Computed values

transition-state theory on rev-vdW-DF2//r2SCAN+rVV10 predicts that the reaction [C4H9S]* + SiH2(NEt2)2 → NEt2* + [C4H9S]SiH2(NEt2) (SiH2(NEt2)2 = bis(diethylamino)silane) at a full inhibitor layer of butanethiol (bound by BuSH → C4H9S* + ½ H2; 5.9 per nm²) on clean Mo(110) (1.54 nm² surface unit cell, gas-phase pressure of 10 Pa) (remark: not checked against measurements; a structure isn't fully relaxed; from a constrained structure, not a true saddle; with estimated vibrations) has a log10[k(250 °C)/s⁻¹] for the adsorbed precursor state reacting of -60.1.
transition-state theory on ωB97M-V//r2SCAN+rVV10 predicts that the reaction O-H* + HfCl4 → O-HfCl3* + HCl at a full inhibitor layer of butylphosphonic acid (bound by BuPO3H2 + OH* → PC4H10O3* + H2O; 3.4 per nm²), less one molecule per cell, on a-TiO₂ with an OH site density of 4.1 sites/nm² (1.46 nm² surface unit cell, gas-phase pressure of 10 Pa) (remark: not checked against measurements; from a constrained structure, not a true saddle; one patch of a glass that a learned potential made; the products lie above the transition state; the reference layer relaxed to a lower form; with estimated vibrations) has a log10[k(250 °C)/s⁻¹] for the adsorbed precursor state reacting of -7.2.
transition-state theory on optB88-vdW//r2SCAN+rVV10 predicts that the reaction Ru(tmm)(CO)3 → C7H5O3Ru* + H* (by C-H scission; Ru(tmm)(CO)3 = tricarbonyl(trimethylenemethane)ruthenium) at a full inhibitor layer of acetylacetone (enol) (bound by Hacac → C5H7O2* + ½ H2; 2.5 per nm²) on bare Ru(0001) (1.57 nm² cell, gas at 10 Pa) (remark: not checked against measurements; with estimated vibrations) has a log10[k(250 °C)/s⁻¹] for the adsorbed precursor state reacting of -5.5.
transition-state theory on optB88-vdW//r2SCAN+rVV10 gives the reaction O-H* + MoCl5 → O-MoCl4* + HCl at a full inhibitor layer of acetic acid (bound by AcOH + OH* → C2H3O2* + H2O; 0.7 per nm²) on methylated amorphous SiO₂ with 2.8 × 10¹⁴ Si-CH₃/cm² and 1.4 × 10¹⁴ OH/cm² (SiOCH model) (1.45 nm² surface unit cell, gas-phase pressure of 10 Pa) (remark: not checked against measurements; one patch of a glass that a learned potential made; the slab may have a lower form; with estimated vibrations) a log10[k(400 °C)/s⁻¹] for the adsorbed precursor state reacting of -3.1.
transition-state theory on ωB97M-V//r2SCAN+rVV10 predicts that the reaction N-H* + Mo(NtBu)2(NMe2)2 → N-Mo(NtBu)(NHtBu)(NMe2)2* (Mo(NtBu)2(NMe2)2 = bis(tert-butylimido)bis(dimethylamido)molybdenum) on a-Si₃N₄ slab terminated by NH₂ (4.3 nm⁻²) and NH (4.3 nm⁻²) (2.33 nm² surface unit cell, gas-phase pressure of 10 Pa) (remark: r2SCAN+rVV10 missed its lab check on sticking probabilities; a lower path may exist; its edge-sharing tetrahedra may be unusually reactive; one patch of a glass that a learned potential made; the slab has a lower form; with estimated vibrations) has a log10[k(250 °C)/s⁻¹] for the adsorbed precursor state reacting of -5.8.
transition-state theory on ωB97M-V//r2SCAN+rVV10 gives the reaction O-H* + Hf(NMe2)4 → O-Hf(NMe2)3* + HNMe2 (Hf(NMe2)4 = tetrakis(dimethylamido)hafnium) at a full inhibitor layer of butanal (bound by butanal + H* → C4H9O*; 3.0 per nm²) on hydroxylated monoclinic ZrO2(-111), with 4.5 bridging OH per nm² (1.33 nm² cell, gas at 10 Pa) (remark: not checked against measurements; an unconfirmed saddle; with estimated vibrations) a log10[k(250 °C)/s⁻¹] for the adsorbed precursor state reacting of -2.2.
transition-state theory on optB88-vdW//r2SCAN+rVV10 gives the reaction O-H* + HfCp2Cl2 → O-Hf(C5H5)Cl2* + CpH (HfCp2Cl2 = dichlorobis(cyclopentadienyl)hafnium) on a-HfO₂ with an OH site density of 6.7 sites/nm² (1.19 nm² surface unit cell, gas-phase pressure of 10 Pa) (remark: r2SCAN+rVV10 missed its lab check on sticking probabilities; one patch of a glass that a learned potential made; with estimated vibrations) a log10[k(250 °C)/s⁻¹] for the adsorbed precursor state reacting of 4.1.
transition-state theory on optB88-vdW//r2SCAN+rVV10 predicts that the reaction SiH2Cl2 → SiH2Cl* + Cl* (opening one of the surface's Si-Ge bonds) on 2×1 reconstruction of the Si₀.₅Ge₀.₅ (100) surface terminated with one chlorine per dimerized atom (1.22 nm² surface unit cell, gas-phase pressure of 10 Pa) (remark: r2SCAN+rVV10 missed its lab check on sticking probabilities; a lower path may exist; one random arrangement of the alloy; with estimated vibrations) has a log10[k(250 °C)/s⁻¹] for the adsorbed precursor state reacting of -10.0.
transition-state theory on optB88-vdW//r2SCAN+rVV10 predicts that the reaction Mo(PhEt)2 → Mo(PhEt)* + PhEt* (Mo(PhEt)2 = bis(ethylbenzene)molybdenum) at a full inhibitor layer of bis(dimethylamino)dimethylsilane (bound by SiMe2(NMe2)2 → SiC4H12N* + C2H6N*; 1.1 per nm²) on bare (100) face of TiN (1.78 nm² surface unit cell, gas-phase pressure of 10 Pa) (remark: not checked against measurements; from a constrained structure, not a true saddle; with estimated vibrations) has a log10[k(250 °C)/s⁻¹] for the adsorbed precursor state reacting of -30.2.
transition-state theory on rev-vdW-DF2//r2SCAN+rVV10 predicts that the reaction O-H* + Mo(NtBu)2(NMe2)2 → O-Mo(NtBu)2(NMe2)* + HNMe2 (Mo(NtBu)2(NMe2)2 = bis(tert-butylimido)bis(dimethylamido)molybdenum) at a full inhibitor layer of aniline (bound by aniline + OH* → C6H6N* + H2O; 4.5 per nm²) on amorphous Al2O3 with 7.2 OH per nm² (1.11 nm² cell, gas at 10 Pa) (remark: not checked against measurements; a surface atom is drawn up, over an unknown barrier; crowded by its periodic images; from a constrained structure, not a true saddle; one patch of a glass that a learned potential made; the slab has a lower form; with estimated vibrations) has a log10[k(250 °C)/s⁻¹] for the adsorbed precursor state reacting of -94.2.
transition-state theory on rev-vdW-DF2//r2SCAN+rVV10 gives the reaction [C5H7O2]* + HfCp2Cl2 → Cl* + [C5H7O2]Hf(C5H5)2Cl* (HfCp2Cl2 = dichlorobis(cyclopentadienyl)hafnium) at a full inhibitor layer of acetylacetone (enol) (bound by Hacac → C5H7O2* + ½ H2; 2.7 per nm²) on clean W(110) (1.48 nm² surface unit cell, gas-phase pressure of 10 Pa) (remark: not checked against measurements; an unconfirmed saddle; with estimated vibrations) a log10[k(250 °C)/s⁻¹] for the adsorbed precursor state reacting of -8.6.
transition-state theory on rev-vdW-DF2//r2SCAN+rVV10 gives the reaction aniline → NHPh* + H* (by N-H scission, on the surface's metal atoms) on bare tetragonal W2N(001), of the β-Mo2N type (1.46 nm² surface unit cell, gas-phase pressure of 10 Pa) (remark: this method missed its lab check on sticking probabilities; its electronic state is in doubt; the slab has a lower form; with estimated vibrations) a log10[k(250 °C)/s⁻¹] for the adsorbed precursor state reacting of 4.8.
transition-state theory on rev-vdW-DF2//r2SCAN+rVV10 predicts that the reaction Si2Cl6 → Si2Cl5* + Cl* at a full inhibitor layer of butanethiol (bound by BuSH → C4H9S* + ½ H2; 6.1 per nm²) on bare Cu(111) (1.48 nm² cell, gas at 10 Pa) (remark: not checked against measurements; a surface atom is drawn up, over an unknown barrier; from a constrained structure, not a true saddle; its electronic state is in doubt; with estimated vibrations) has a log10[k(400 °C)/s⁻¹] for the adsorbed precursor state reacting of -25.1.
transition-state theory on HSE06-D3(BJ)//r2SCAN+rVV10 gives the reaction Si-H* + Ru(EtCp)(dmpd) → Si-Ru(dmpd)* + EtCpH (with further changes of bonds; Ru(EtCp)(dmpd) = (2,4-dimethylpentadienyl)(ethylcyclopentadienyl)ruthenium) on Si(100)-(2×1), with one H on each dimer atom (1.18 nm² cell, gas at 10 Pa) (remark: r2SCAN+rVV10 missed its lab check on sticking probabilities; a lower path may exist; crowded by its periodic images; the saddle covers only part of the step; with estimated vibrations) a log10[k(250 °C)/s⁻¹] for the adsorbed precursor state reacting of -3.2.
transition-state theory on rev-vdW-DF2//r2SCAN+rVV10 predicts that the reaction Ru(tmm)(CO)3 → Ru(tmm)(CO)2* + CO (Ru(tmm)(CO)3 = tricarbonyl(trimethylenemethane)ruthenium) at a full inhibitor layer of butanethiol (bound by BuSH + OH* → C4H9S* + H2O; 3.8 per nm²), less one molecule per cell, on model Ru native oxide: disordered RuO₂ overlayer on Ru(0001), 3.8 OH per nm² (1.57 nm² surface unit cell, gas-phase pressure of 10 Pa) (remark: not checked against measurements; a spectator ligand has slipped on or left its metal; an unconfirmed saddle; its electronic state is in doubt; one patch of a glass that a learned potential made; the reference layer relaxed to a lower form; with estimated vibrations) has a log10[k(250 °C)/s⁻¹] for the adsorbed precursor state reacting of -13.0.
transition-state theory on rev-vdW-DF2//r2SCAN+rVV10 gives the reaction MoO2Cl2 → MoOCl2* + O* at a full inhibitor layer of acetylacetone (enol) (bound by Hacac → C5H7O2* + ½ H2; 2.7 per nm²), less one molecule per cell, on clean Co(0001) (1.47 nm² surface unit cell, gas-phase pressure of 10 Pa) (remark: not checked against measurements; from a constrained structure, not a true saddle; with estimated vibrations) a log10[k(400 °C)/s⁻¹] for the adsorbed precursor state reacting of 8.8.